Computed values

Crystal; Symmetry; Functional; Largest atomic magnetic moment [μB]; Js [T]; Absolute value of the spin polarization at EF [%]; Lowest energy among non-FM spin configurations, referenced to FM [meV per magnetic atom]
Hf3Mn2Ir; P-3m1; r²SCAN; 3.26; 0.57; 13; 39